Computed values

* RuCpEt(CO)2 adsorbed on amorphous SiO2 with 4.1 F per nm², adsorbed as the whole molecule, 0.69 per square nanometre: r2SCAN+rVV10 (remark: one small patch, and a learned potential made the glass; the surface is metastable, as it has a lower form) Bader charge on the adsorbate (net, positive for electron loss) 0.02 e, ΔE$_{vac}$ on adsorption -0.17 eV
* the gas-phase dissociative ionization e⁻ + TaCl3Br2 → TaCl2Br2 + Cl⁺ + 2 e⁻: r2SCAN-D4//ωB97X-D3(BJ) (remark: not checked against measurements) thermochemical threshold at 0 K 16.76 eV
* amorphous InGaZnO4 of low density (4.75 g/cm³), O atom (bonded to 1 In, 1 Ga and 1 Zn at 1.83 to 2.15 Å), defect-free, quenched sample 3: DFT-r2SCAN (remark: such values missed their lab check; a learned potential made the glass) ¹⁷O quadrupolar coupling constant C_Q 4.10 MHz, EFG tensor asymmetry 0.36
* Al-O cleavage reaction in the wet etch of Al silicate by aqueous OH⁻ (model cluster Al(OH)$_2$(H$_2$O)-OSi(OH)$_3$), 3 further explicit waters, etchant at 1 mol/L: PBE0-D3(BJ)/SMD//B3LYP-D4 (remark: this method missed its lab check; includes the metal's uptake of water; the metal may hold too few waters; forms with a further bridge, which can be much lower, were left out) Gibbs free energy of association of the separated reactants into the reactant complex at 25 °C -74.5 kJ mol⁻¹, Gibbs free energy change from the separated reactants to the product complex at 25 °C -60.9 kJ mol⁻¹
* SiO$_2$ glass with six Si atoms per OH group (represented by Si$_{36}$O$_{75}$H$_6$), reaction Si-O + H2 → Si-H + H-O of one molecule with one Si-O bond, IS, molecule beside a single 1.63 Å bond chosen for low E$_{TS}$, 4 O around the attacked Si and 2 Si around the leaving O, whose other bond lies at 138° to this one: r2SCAN+rVV10 (remark: the glass is a bond-switching model) q$_{Bader}$(attacked Si) 3.26 e, partial charge (Bader) on the leaving O -1.63 e, Bader charge on the attacking H atom of the molecule 0.00 e, atoms-in-molecules (AIM) net charge of the transferred hydrogen 0.00 e
* zinc-blende SiGe [F-43m], interstitial W, an ordered alloy, net spin 1 μB at charge +1 and 0 μB at charge 0: DD-r2SCAN (remark: other motions may carry the capture; such barriers missed their lab check, and real ones can be far lower) Marcus activation energy for electron capture by the defect in charge state +1 1.55 eV
* rock-salt GaN doped with 8.33 at.% Gd (cation basis), fully relaxed Ga$_{44}$Gd$_4$N$_{48}$ supercell, one special quasi-random structure: HSE06 on r2SCAN+rVV10 geometries (remark: the same calculation in r2SCAN+rVV10 missed its lab check) ΔE relative to wurtzite 831.6 meV per formula unit
* gaseous CH3CH(CH3)NHCCH: PBE0-D3(BJ) minimum C-H distance 1.060 angstrom, longest carbon-hydrogen bond length 1.10 angstrom, shortest C-C distance 1.200 angstrom, upper end of the C-C bond length range 1.51 angstrom, minimum C-N distance 1.340 angstrom, longest carbon-nitrogen bond length 1.47 angstrom
* NiAl(110) (clean surface), surface Ni atom (bonded to 6 Al and 4 Ni, and to C of the adsorbate; level with the adsorbate-free surface's top heavy atom) beside reacted Ni(CO)4 (split into C3NiO3 (on Al and Ni) and CO (on Ni)), 1.08 nm⁻² coverage: RPBE ΔSCF on r2SCAN+rVV10 geometries (remark: its lab check passed, but had no case like this; other products may be lower) Ni 2p3/2 binding energy (referenced to the Fermi level, calibrated to one measured line) 853.72 eV, Ni 2p3/2 binding energy shift relative to the substrate peak 0.84 eV
* gaseous Fe(CO)4(NH3): PBE0-D3(BJ) permanent dipole moment 5.16 D, highest occupied molecular orbital (HOMO) energy -6.35 eV, theoretical HOMO-LUMO separation 4.77 eV, ZPE 194.9 kJ mol⁻¹, standard-state entropy at 298 K 433 J/(mol K), harmonic frequency of the mode with the highest IR intensity 2055 cm^-1
* clean Mo(110) single-crystal surface, ordered monolayer of the alkyne C8H6 (R-C≡CH → RCC* + ½ H2, R = phenyl), areal density 4.77 nm⁻², 2-molecule supercell: r2SCAN+rVV10 on rev-vdW-DF2 geometries (remark: not checked against measurements) reaction energy per molecule relative to the uncoated surface and gas-phase molecules (negative = favorable) -3.94 eV, bare-substrate work function 4.75 eV
* Zn-substituted wurtzite AlN, 6.25% on cation sites, with 2.08% of N sites vacant to compensate, fully relaxed Al$_{45}$Zn$_3$N$_{47}$ supercell, one special quasi-random structure: r2SCAN+rVV10 v$_L$ along c at constant D 10.58 km/s